Simulation summary

With DFT (r2SCAN), we obtain for CaSn2F6 (C2/c) an average electron effective mass of 2.60 m_0.

Calculations on Zn5TeSe4 (R3m) with DFT (r2SCAN) yield an average electron effective mass of 0.13 m_0.

Calculations on NbCaNaO4 (Cmcm, No. 63) with DFT (r2SCAN) yield an average electron effective mass of 0.65 m_0.

With r2SCAN+U, we obtain for VCe2RaO5 (Immm, No. 71) an average electron effective mass of 1.10 m_0.

With r2SCAN+rVV10, we obtain for N2H6AsF5 (Ama2, No. 40) an average electron effective mass of 1.50 m_0.

With DFT (r2SCAN), we obtain for SmO2H2F (P2_1/m, No. 11) an average electron effective mass of 0.66 m_0.

With r2SCAN+rVV10, we obtain for Tl2Ca(CO3)2 (R-3m) an average electron effective mass of 1.30 m_0.

Calculations on gamma-orthorhombic boron with DFT (r2SCAN) yield an average electron effective mass of 0.52 m_0. Experiment gives B (β-rhombohedral, R-3m) an electron mass of 4.5 m_e.

Calculations on Cs2TeF6 (P6_3mc, No. 186) with DFT (r2SCAN) yield an average electron effective mass of 1.50 m_0.

With DFT (r2SCAN), we obtain for Np2BaCs2O7 (I4/mmm, No. 139) an average electron effective mass of 6.80 m_0.

Calculations on vanadium pentoxide (P1, No. 1) with r2SCAN+rVV10 yield an average electron effective mass of 2.10 m_0.

Calculations on C10H8O2 (P-1, No. 2) with r2SCAN+rVV10 yield an average electron effective mass of 11.00 m_0.

Calculations on PdCaLiF6 (P4_2nm, No. 102) with DFT (r2SCAN) yield an average electron effective mass of 5.20 m_0.

Calculations on iron(II,III) oxide (P2/m, No. 10) with r2SCAN+U yield an average electron effective mass of 3.60 m_0.

Calculations on PaCu2K2Se4 (C2/m, No. 12) with r2SCAN+rVV10 yield an average electron effective mass of 1.90 m_0.

With r2SCAN+rVV10, we obtain for Cs3Np3ZrSe8 (R-3m) an average electron effective mass of 0.49 m_0.

Calculations on MnPb2TeO6 (Fm-3m, No. 225) with r2SCAN+U yield an average electron effective mass of 0.49 m_0.

With r2SCAN+rVV10, we obtain for RaAtF (P4/nmm, No. 129) an average electron effective mass of 0.22 m_0.

Calculations on Zr3Ni3Sb4 (I-43d) with DFT (r2SCAN) yield an average electron effective mass of 0.50 m_0.

With DFT (r2SCAN), we obtain for Al12Bi2Sr6O27 (R3, No. 146) an average electron effective mass of 1.70 m_0.

With r2SCAN+U, we obtain for Cs2MnZr3O8 (R3m) an average electron effective mass of 2.40 m_0.

Calculations on SnMnGeCl6 (P-31c, No. 163) with r2SCAN+U+rVV10 yield an average electron effective mass of 1.20 m_0.

Calculations on NpO5S (C2/c, No. 15) with DFT (r2SCAN) yield an average electron effective mass of 2.70 m_0.

With r2SCAN+rVV10, we obtain for Bi3S4Cl (C2/m, No. 12) an average electron effective mass of 0.18 m_0.